Task: estimate the PBEsol+D3(BJ) result for orthorhombic NaLi2Se8S [Imm2] (remark: doubtful: it includes the strain energy of another functional's geometry).
Answer: formation energy referenced to the Imm2 phases of NaLi2Se9 and NaLi2S9 16.56 meV per atom

Task: estimate the DFT-r2SCAN result for rhombohedral intermetallic Zr2VW [R-3m].
Answer: bulk modulus B0 138 GPa

Task: estimate the DFT-PBEsol result for half-Heusler YNiBi.
Answer: VRH Poisson's ratio 0.246, longitudinal acoustic velocity (polycrystalline average) 4.250 km/s, transverse elastic wave velocity in the polycrystal 2.465 km/s and θD from the mean sound velocity 291.8 K

Q: What does DFT-HSE06 give for rhombohedral Na3TeO3F3 [R3] (at p = 3 GPa) (remark: doubtful: two programs disagree under PBEsol)?
A: The unit-cell edge length c is 14.15 Å, the d_min(F–first shell) is 2.011 Å and the maximum first-shell F–neighbour separation r_max is 2.011 Å.

Task: estimate the PET-MAD-S 1.6 (machine-learned potential) result for orthorhombic tungsten indium bismuth oxide WIn2BiO8 [Cmmm].
Answer: arithmetic mean of the Voigt and Reuss shear moduli 73.95 GPa, Young's modulus E in the Hill approximation 194.3 GPa, VRH Poisson's ratio 0.314, longitudinal acoustic velocity (polycrystalline average) 5.835 km/s, transverse elastic wave velocity in the polycrystal 3.041 km/s and θD from the mean sound velocity 431.0 K

Q: What does HSE06+D3 give for monoclinic C2BiO3 [C2/m] ((100)-plane biaxial strain: -2.4%)?
A: The theoretical band gap is 3.46 eV.

Q: What does DFT-PBEsol give for cubic MnSTe [F-43m] (lattice fixed to that of ReSTe) (remark: without LO-TO splitting)?
A: The highest-frequency Γ mode without LO–TO splitting is 462 cm^-1.

Task: estimate the DFT-PBEsol result for KMnO2 [P2/c].
Answer: max. Γ phonon freq. (computed cell) 610.9 cm^-1 and maximum local spin moment 3.173 μ_B

Q: What does DFT-HSE06 give for SiO2 [Pnma]?
A: The lowest optical phonon frequency at Γ (imaginary shown as negative) is 103.2 cm^-1.

Q: What does AM05 give for orthorhombic calcium titanium oxide Ca2TiO4 [Pbam]?
A: The harmonic mean of the directional hole effective masses is 1.238 m_0.

Task: estimate the PET-OMat-S (machine-learned potential) result for trigonal intermetallic Ag3Ga2 [P-3m1].
Answer: lowest optical phonon frequency at Γ (imaginary shown as negative) 39.68 cm^-1

Task: estimate the DFT-HSE06 result for tetragonal intermetallic Y2AgSn [P4/mmm] (remark: without LO-TO splitting).
Answer: highest-frequency Γ mode without LO–TO splitting 181 cm^-1

Q: What does DFT-r2SCAN give for 2H beta-CuCNS ((10-10)-plane biaxial strain: -1%)?
A: The static k value is 5.3.

Task: estimate the r²SCAN+SOC result for tetragonal intermetallic MgAu2Zn [P4/mmm].
Answer: atomic volume 16.3 A^3/atom

Task: estimate the HSEsol result for hexagonal hafnium tantalum aluminum carbide HfTaAlC [P-6m2].
Answer: theoretical band gap 0.00 eV

Q: What does PET-OMat-S (machine-learned potential) give for trigonal rubidium lithium tin chloride RbLiSnCl6 [P312] (at p = 3 GPa)?
A: The atomic volume is 26.7 A^3/atom.

Task: estimate the DFT-HSE06 result for hexagonal gallium antimonide Ga2Sb [P63/mmc] (under uniaxial strain of +1.2% in the [0001] direction).
Answer: atomic volume 22.0 A^3/atom

Task: estimate the SevenNet-0 (machine-learned potential) result for monoclinic intermetallic MnNi2 [C2/m] (remark: not the ground state).
Answer: lowest optical phonon frequency at Γ (imaginary shown as negative) 115.0 cm^-1

Task: estimate the DFT-PBEsol result for orthorhombic intermetallic BaHfAu2Ga2 [Amm2].
Answer: electronic density of states near the Fermi level (within about 0.4 eV) 0.453 states/eV per atom

Task: estimate the mTASK result for orthorhombic barium metaniobate [Pbam] (remark: doubtful).
Answer: harmonic mean of the directional hole effective masses 1.879 m_0

Task: estimate the DFT (LDA) result for tetragonal BiGaO2S [P4mm].
Answer: CBM effective mass 0.29 m_0

Q: What does DFT (LDA) give for Na2Mg2PBi [P4mm]?
A: The formation enthalpy is -0.50 eV per atom.

Q: What does DFT (LDA) give for tetragonal intermetallic ZrHf2Ru [P4mm]?
A: The formation enthalpy is -0.31 eV per atom.

Q: What does DFT-HSE06 give for tetragonal intermetallic Mo3Al2 [P4/mbm] (remark: doubtful: it includes the strain energy of another functional's geometry)?
A: The formation enthalpy is 0.03 eV per atom.